Compound; Case; Theory; Remark; Base-10 logarithm of the first-order rate constant in s⁻¹ for reaction of the adsorbed reactant at 25 °C; Base-10 logarithm of the first-order rate constant in s⁻¹ for reaction of the adsorbed reactant at 250 °C; Base-10 logarithm of the first-order rate constant in s⁻¹ for reaction of the adsorbed reactant at 600 °C
α-cristobalite SiO2(101) with 4.9 Si-CH3 per 100 Å²; etch step (*O)3Si(CH3) + HF(g) + HF(g) → (*O)3SiF + CH4(g) + HF(g) (HF replacing CH3, with a second HF as the proton's relay), cell area 1.63 nm²; transition-state theory on r2SCAN+rVV10; this method missed its lab check on barriers; -23.5; -8.5; -0.6